Within r²SCAN with HSE06 band edges, substitutional W on the Ta site in strontium tantalum nitride Sr2TaN3 (Cmc21) (in the growth that favours it most) (remark: further charges may be stable) is found to have a defect formation energy at the valence band maximum (q = +1) of -1.73 eV, a defect formation energy at the valence band maximum (q = 0) of 0.92 eV and a defect formation energy at the valence band maximum (q = -1) of 4.50 eV.